DFT results

- TiV₂CrC₄ (R3m), keeping the ZrV₂CrC₄ lattice: DFT (r2SCAN) density of states within about 0.2 eV of the Fermi level 0.404 states/eV per atom, spin polarisation near the Fermi level 15.36 %, largest spin moment on one atom 2.367 μB
- Ti5C4O (R-3m): HISS density of states within about 0.2 eV of the Fermi level 0.283 states/eV per atom
- SrBiF₆ (R3̄m), under 8 GPa pressure: DFT-LDA density of states within about 0.2 eV of the Fermi level 0.330 states/eV per atom
- V₆WNb (P4/mmm): DFT (PBEsol) density of states within about 0.2 eV of the Fermi level 1.605 states/eV per atom
- Pt4CuZn3 (I4/mmm): rMS-RPBEl density of states within about 0.2 eV of the Fermi level 0.276 states/eV per atom
- CaCrRh₂ (P4/mmm), under 6 GPa pressure: DFT-LDA density of states within about 0.2 eV of the Fermi level 1.178 states/eV per atom, mean Fermi velocity 2.401 10⁵ m/s, largest spin moment on one atom 0.000 μB, spin polarisation near the Fermi level 29.12 %
- Nb₂MoNi (Fm3̄m): DFT (r2SCAN) density of states within about 0.2 eV of the Fermi level 1.159 states/eV per atom, mean Fermi velocity 3.311 10⁵ m/s
- Os₂O₂BrCl₃ (C2): rev-vdW-DF2 density of states within about 0.2 eV of the Fermi level 0.267 states/eV per atom
- Ti6SiC2 (P-6): hybrid DFT (HSE06) density of states within about 0.2 eV of the Fermi level 0.278 states/eV per atom
- TaNb₂ (Cmmm): SCAN density of states within about 0.2 eV of the Fermi level 1.431 states/eV per atom
- rutile TaO₂ (P4₂/mnm): hybrid DFT (HSE06) density of states within about 0.2 eV of the Fermi level 0.255 states/eV per atom
- Au₅Cu (P6̄2m): r2SCAN+D4 density of states within about 0.2 eV of the Fermi level 0.290 states/eV per atom
- InMoN₂ (R3̄m): DFT-LDA density of states within about 0.2 eV of the Fermi level 0.594 states/eV per atom, mean Fermi velocity 3.783 10⁵ m/s
- Cu₄InSn₂Sb (Pmm2): DFT (r2SCAN) density of states within about 0.2 eV of the Fermi level 0.308 states/eV per atom, shear modulus (Hill average) 32.28 GPa, Young's modulus (Hill average) 85.67 GPa, Poisson's ratio (Hill average) 0.327, longitudinal speed of sound in a polycrystal 3.888 km/s, transverse speed of sound in a polycrystal 1.972 km/s
- Au₃Cu₄Si (P4/mmm), under 6 GPa pressure: rSCAN density of states within about 0.2 eV of the Fermi level 0.276 states/eV per atom
- Mn₂FeIr₂CoGa₂ (P4̄m2): DFT (PBEsol) density of states within about 0.2 eV of the Fermi level 0.731 states/eV per atom, spin polarisation near the Fermi level 90.23 %, shear modulus (Hill average) 83.62 GPa, Young's modulus (Hill average) 224.0 GPa, elastic constant C11 390.1 GPa, elastic constant C12 97.63 GPa
- Ta₂FeCu (P4/mmm): DFT (PBEsol) density of states within about 0.2 eV of the Fermi level 0.661 states/eV per atom, mean Fermi velocity 3.007 10⁵ m/s, spin polarisation near the Fermi level 42.04 %, shear modulus (Hill average) 47.05 GPa, Young's modulus (Hill average) 131.8 GPa, elastic constant C11 282.7 GPa
- NiPd₃Te₆ (Cm), keeping the Pd₃PtTe₆ lattice: DFT-LDA density of states within about 0.2 eV of the Fermi level 0.452 states/eV per atom
- Fe₆IrGa (R3̄m): hybrid DFT (HSE06) density of states within about 0.2 eV of the Fermi level 0.223 states/eV per atom, spin polarisation near the Fermi level 19.70 %, largest spin moment on one atom 3.278 μB
- Ti₆Y₂N (P3̄m1): mTASK density of states within about 0.2 eV of the Fermi level 0.838 states/eV per atom
- Sr₂ScRuO₆ (P4/mmm): DFT (PBEsol) density of states within about 0.2 eV of the Fermi level 0.650 states/eV per atom
- Ti₆RuRh (I4/mmm), keeping the Zr₆RuRh lattice: MS-PBEl density of states within about 0.2 eV of the Fermi level 1.476 states/eV per atom
- Sc3RuIr2Ga3 (P-62m): DFT (r2SCAN) (remark: doubtful) density of states within about 0.2 eV of the Fermi level 0.743 states/eV per atom
- LaZrPd₆ (P4/mmm), +0.75% axial strain in the [100] direction: r2SCAN-L density of states within about 0.2 eV of the Fermi level 0.193 states/eV per atom, energy relative to the unstrained cell 0.423 meV/atom, uniaxial stress, positive in tension 1.103 GPa
- NpNi₂Ge₂ (I4/mmm): hybrid DFT (HSE06) (remark: not the ground state) density of states within about 0.2 eV of the Fermi level 0.470 states/eV per atom, spin polarisation near the Fermi level 1.04 %, largest spin moment on one atom 3.313 μB
- Ag₉Cu (C2/m): DFT-LDA density of states within about 0.2 eV of the Fermi level 0.249 states/eV per atom
- Ta4Mo3Ir (Pmmm), +0.8% biaxial strain in the (001) plane: DFT (r2SCAN) density of states within about 0.2 eV of the Fermi level 0.546 states/eV per atom, energy relative to the unstrained cell 2.507 meV/atom, mean in-plane stress, positive in tension 2.983 GPa
- Ca2MgHg4Ga3 (P-4m2), on the lattice of Ca2MgAu4Ga3: HSE12+SOC density of states within about 0.2 eV of the Fermi level 0.314 states/eV per atom
- W₂AlPt (Pmmm): DFT (r2SCAN) density of states within about 0.2 eV of the Fermi level 0.467 states/eV per atom, mean Fermi velocity 3.657 10⁵ m/s
- V₂Cu₃Ni₃ (Pmmm): GAM density of states within about 0.2 eV of the Fermi level 1.268 states/eV per atom, spin polarisation near the Fermi level 89.03 %, largest spin moment on one atom 1.765 μB
- LaAu₃Al₂ (P6/mmm): DFT (r2SCAN) density of states within about 0.2 eV of the Fermi level 0.474 states/eV per atom
- RuPdSi₄ (R3̄m): r2SCAN+rVV10 density of states within about 0.2 eV of the Fermi level 0.345 states/eV per atom